First-principles data

HISS gives H_i-O_i in alpha-quartz SiO2 (overall spin moment 0 μB when the defect charge is +1, 1 μB when it is 0, metastable arrangement when it is 0) a mass-weighted displacement ΔQ between the charge states (+1/0) of 4.62 amu^½ Å and a largest displacement of an atom between the charge states (+1/0) of 0.69 Å.
HISS predicts that the point defect Mn_Hf in m-HfO2 (spin-polarized, total moment 4 μB at charge state -1 and 5 μB at charge state -2) has a mass-weighted displacement ΔQ between the charge states (-1/-2) of 2.86 amu^½ Å and a largest displacement of an atom between the charge states (-1/-2) of 0.24 Å.
hybrid DFT (HSE06) gives Zn_Si-Vac_Si in diamond cubic Si (overall spin moment 1 μB when the defect charge is -1, 2 μB when it is -2, metastable arrangement when it is -2) (remark: it has rearranged away from the named sites; the spin is unsure) a mass-weighted displacement ΔQ between the charge states (-1/-2) of 0.84 amu^½ Å and a largest displacement of an atom between the charge states (-1/-2) of 0.03 Å.
hybrid DFT (HSE06) gives interstitial H near the interface of amorphous Al2O3 on amorphous SiO2 (1.5 Å into the amorphous SiO2 from interface 2, bonded to 1 O at charge +1, bonded to 1 Al at charge -1) (remark: one site in one model; this method missed its lab check; includes rebonding) a mass-weighted displacement ΔQ between the charge states (+1/-1) of 15.1 amu^½ Å.
hybrid DFT (HSE06) predicts that the point defect Ta_i in 4H-SiC (spin-polarized, total moment 1 μB at charge state 0 and 0 μB at charge state -1) has a mass-weighted displacement ΔQ between the charge states (0/-1) of 1.03 amu^½ Å and a largest displacement of an atom between the charge states (0/-1) of 0.09 Å.
HISS gives Sb on Ga's site in wurtzite GaN [P63mc] (net spin 0 μB at charge +2 and 1 μB at charge +1) a mass-weighted displacement ΔQ between the charge states (+2/+1) of 2.16 amu^½ Å and a largest displacement of an atom between the charge states (+2/+1) of 0.16 Å.
HISS gives the point defect Ni_Si in zinc-blende Si0.5Ge0.5 (ordered compound, not a random alloy, M_tot(q = +1) = 1 μB, M_tot(q = 0) = 2 μB) (remark: the same atoms are lower as another defect; the spin is unsure) a mass-weighted displacement ΔQ between the charge states (+1/0) of 2.69 amu^½ Å and a largest displacement of an atom between the charge states (+1/0) of 0.19 Å.
hybrid DFT (HSE06) predicts that an N vacancy near the interface of pseudomorphic Al0.25Ga0.75N on GaN(0001) (6.2 Å into the GaN from interface 2, the N face, (000-1), of GaN against Al0.25Ga0.75N, at a site bonded to 4 Ga) (remark: one site in one model; this method missed its lab check) has a mass-weighted displacement ΔQ between the charge states (+3/+1) of 7.6 amu^½ Å.
DFT (r2SCAN) gives interstitial C in alpha-Al2O3 [R-3c] (net spin 0 μB at charge +2 and 1 μB at charge +1, in a metastable form at charge +2) (remark: the same atoms are lower as another defect; one charge is never the lowest (negative U)) a mass-weighted displacement ΔQ between the charge states (+2/+1) of 3.24 amu^½ Å and a largest displacement of an atom between the charge states (+2/+1) of 0.52 Å.
HISS predicts that the point defect Co_Ga in indium gallium zinc oxide InGaZnO4 [P2/m] (ordered cation arrangement, net magnetization 3 μB (q = +1), 4 μB (q = 0)) (remark: the spin is unsure) has a mass-weighted displacement ΔQ between the charge states (+1/0) of 1.95 amu^½ Å and a largest displacement of an atom between the charge states (+1/0) of 0.19 Å.
hybrid DFT (HSE06) predicts that oxygen vacancy (V_O) close to the interface between amorphous Hf0.5Zr0.5O2 and amorphous SiO2 (interface 1, depth 3.1 Å into a-SiO2, 2 silicon neighbors) (remark: one site in one model; not converged with the cell's size; this method missed its lab check; includes rebonding) has a mass-weighted displacement ΔQ between the charge states (+2/0) of 17.3 amu^½ Å.
HISS gives the point defect Vac_O in ordered Hf0.5Zr0.5O2 [Pc] (O site, CN = 2 Hf + 2 Zr, ⟨d⟩ = 2.19 Å, M = 1 μB (q = +1) and 0 μB (q = 0), metastable geometry for q = +1) a mass-weighted displacement ΔQ between the charge states (+1/0) of 2.80 amu^½ Å and a largest displacement of an atom between the charge states (+1/0) of 0.11 Å.
hybrid DFT (HSE06) gives hydrogen interstitial close to the amorphous SiO2/amorphous InGaZnO4 interface (distance to interface 2 = 1.9 Å, in a-InGaZnO4, CN(O) = 1 at q = +1, CN(Zn) = 1 at q = -1) (remark: one site in one model; one charge is only metastable; the glass itself may hold the carrier; this method missed its lab check; includes rebonding) a mass-weighted displacement ΔQ between the charge states (+1/-1) of 12.3 amu^½ Å.
hybrid DFT (HSE06) predicts that substitutional Zn on an Hf site near the amorphous HfO2/amorphous InGaZn4O7 interface (interface 1, depth 1.0 Å into a-HfO2, 5 oxygen neighbors) (remark: one site in one model; a metastable level; this method missed its lab check; includes rebonding) has a mass-weighted displacement ΔQ between the charge states (+2/+1) of 6.2 amu^½ Å.
HISS predicts that Re on Ga's site in zinc-blende GaAs [F-43m] (net spin 1 μB at charge +1 and 0 μB at charge 0) has a mass-weighted displacement ΔQ between the charge states (+1/0) of 1.07 amu^½ Å and a largest displacement of an atom between the charge states (+1/0) of 0.04 Å.
hybrid DFT (HSE06) gives oxygen vacancy (V_O) close to the interface between amorphous Al2O3 and amorphous InGaZnO4 (interface 2, depth 5.1 Å into a-Al2O3, 3 aluminum neighbors) (remark: one site in one model; one charge is only metastable; includes a wider rearrangement of the stack; not converged with the cell's size; a lower structure may be missing; this method missed its lab check; includes rebonding) a mass-weighted displacement ΔQ between the charge states (+2/0) of 18.8 amu^½ Å.